Crystal & Space group & System & Functional & Remark & Result \\
\hline
Pb₃Si₅ & Amm2 & +1.2% [001]/[010] shear strain & AM05 & - & electronic density of states near the Fermi level (within about 0.2 eV) 0.285 states/eV per atom; E_strained − E_unstrained 0.233 meV/atom; τ_shear 0.242 GPa \\
CoZrH₃ & Cmcm & spin-polarized, FM & rev-vdW-DF2 & - & electronic density of states near the Fermi level (within about 0.2 eV) 0.500 states/eV per atom; spin polarisation near the Fermi level 0.28 % \\
hcp palladium & - & +6.75% [1-100]/[0001] shear strain & rev-vdW-DF2 & - & electronic density of states near the Fermi level (within about 0.2 eV) 2.336 states/eV per atom; average v_F 2.253 10⁵ m/s; E_strained − E_unstrained 6.121 meV/atom; τ_shear 1.831 GPa \\
InSbO4 & P-4m2 & at 2 GPa & DFT-PBE & doubtful & electronic density of states near the Fermi level (within about 0.2 eV) 0.023 states/eV per atom \\
InSn & P6₃/mmc & - & WC & - & electronic density of states near the Fermi level (within about 0.2 eV) 0.494 states/eV per atom \\
diindium monoxide (In₂O) & Pn-3m & - & r2SCAN+D4 & - & electronic density of states near the Fermi level (within about 0.2 eV) 0.405 states/eV per atom; elastic modulus C11 90.33 GPa; elastic modulus C12 52.15 GPa; elastic modulus C44 -6.27 GPa \\
PtPdSi & F-43m & -1.5% uniaxial strain along [001] & DFT (LDA) & - & electronic density of states near the Fermi level (within about 0.2 eV) 0.410 states/eV per atom; average v_F 6.923 10⁵ m/s; E_strained − E_unstrained -0.359 meV/atom; longitudinal stress in uniaxial tension (+) or compression (−) -0.697 GPa \\
Ge₂SbGaTe₅ & P3m1 & [0001] axis strained uniaxially by -1.2% & rev-vdW-DF2 & - & electronic density of states near the Fermi level (within about 0.2 eV) 0.279 states/eV per atom; E_strained − E_unstrained 0.390 meV/atom; longitudinal stress in uniaxial tension (+) or compression (−) -0.394 GPa \\
MgCuGe2O6 & R3 & at 6 GPa & PBE+D3 & - & electronic density of states near the Fermi level (within about 0.2 eV) 0.403 states/eV per atom; spin polarisation near the Fermi level -100 %; largest on-site spin moment 0.657 μ_B \\
RuNi₆Al & P4/mmm & - & DFT-PBEsol & - & electronic density of states near the Fermi level (within about 0.2 eV) 1.207 states/eV per atom; spin polarisation near the Fermi level -13.97 %; largest on-site spin moment 1.037 μ_B \\
GaVS₄ & Cmmm & - & DFT-PBEsol & doubtful & electronic density of states near the Fermi level (within about 0.2 eV) 0.394 states/eV per atom \\
Co₂FeSi & Fm-3m & - & DFT-PBE & doubtful & electronic density of states near the Fermi level (within about 0.2 eV) 0.741 states/eV per atom; spin polarisation near the Fermi level -50.34 % \\
WZrS₃Se & P3m1 & - & MS2 & - & electronic density of states near the Fermi level (within about 0.2 eV) 0.271 states/eV per atom \\
molybdenum monocarbide (MoC) & P6₃/mmc & - & LAK & - & electronic density of states near the Fermi level (within about 0.2 eV) 0.381 states/eV per atom \\
Fe₃Co₂ & I4/mmm & +2.25% (001) biaxial strain & DFT-PBEsol & doubtful & electronic density of states near the Fermi level (within about 0.2 eV) 0.690 states/eV per atom; spin polarisation near the Fermi level -57.93 %; largest on-site spin moment 2.720 μ_B; E_strained − E_unstrained 9.476 meV/atom \\
SrSnPb2 & P4/mmm & at 0.5 GPa & r2SCAN+D3(BJ) & doubtful & electronic density of states near the Fermi level (within about 0.2 eV) 0.379 states/eV per atom; average v_F 4.975 10⁵ m/s \\